formula, symmetry, system, theory, remark, result
CaCu5-type LaCu5, P6/mmm, -, r²SCAN, -, root-mean-square Fermi velocity 4.96 10⁵ m/s; plasma frequency along a 4.15 eV; plasma frequency along b 4.15 eV; plasma frequency along c 6.58 eV
orthorhombic CuSbS, Pnma, -, HSE, -, calculated least direct gap 0.79 eV; calculated band gap with spin-orbit coupling 0.66 eV; density 5.26 g/cm³; energy above competing phases 13 meV/atom
rhombohedral Ag3BiSe3, R3c, -, r2SCAN+rVV10, -, shear modulus 11 GPa; Young's modulus 30 GPa
orthorhombic Ga10Ge2O19, Cmc21, -, "r2SCAN for the defects, against the other code's G0W0 band edges", -, p-type doping limit above G0W0's valence-band top 3.32 eV; n-type doping limit below G0W0's conduction-band bottom 0.62 eV
hexagonal Ni2HfSi, P63/mmc, -, r²SCAN, -, density 9.99 g/cm³; energy above competing phases 44 meV/atom; cohesive energy 5.85 eV/atom; states at Fermi level 0.66 per eV per atom
MgMnSiO4 olivine, -, -, r2SCAN+U, -, energy of formation -2.85 eV per atom
hexagonal Zr3AsTe3, P63/m, -, r2SCAN+rVV10, -, bulk modulus 52 GPa
tetragonal Ti3Fe2Be, P4/mmm, -, r²SCAN, -, volume 12.6 Å³ per atom
orthorhombic Y2InAl2, Cmmm, -, r2SCAN+rVV10, -, density 5.04 g/cm³; energy above competing phases 26 meV/atom; cohesive energy 4.34 eV/atom; states at Fermi level 0.52 per eV per atom
monoclinic Ca2Cu2HfS5, C2/m, -, r2SCAN+rVV10, -, volume 18.9 Å³ per atom
orthorhombic La2Pt3Si, Pmm2, -, r2SCAN+rVV10, -, net moment 0.00 μB per atom
ZnV2O4, Fd-3m, -, r²SCAN, -, bulk modulus 197 GPa
hexagonal YCo3Ni2 (10-10), P6/mmm, -, r²SCAN, "on the YCo side of (10−10), next to Co", barrier to splitting adsorbed CH4 in r2SCAN 0.78 eV; barrier to splitting gaseous CH4 in r2SCAN 0.643 eV; transition-state energy for splitting CH4 in r2SCAN 0.64 eV
TaNbO4, C2/m, interstitial Br, "the study of a defect (r2SCAN, against HSE06's band edges)", -, "defect's formation energy in mid-gap, under the growth that favours it 0.89 eV; interstitial's formation energy in mid-gap, from its element -0.39 eV"
tetragonal URu2Pt, P4/mmm, -, r²SCAN, -, volume 16.1 Å³ per atom
rhombohedral LiAsF6 (01-12), R-3, -, r2SCAN+rVV10, -, semilocal electron affinity 4.22 eV; semilocal ionisation energy 10.96 eV